Computed values

With PBEsol, we obtain for randomly placed Y atoms on Al sites in Al2Y [No. 227] (c = 5.9/100 per lattice site, or 9% relative to Al sites only) a closest Y···Y contact of 2.81 Å, a d_min(Y–Al) of 2.84 Å and a closest Al···Al contact of 2.59 Å.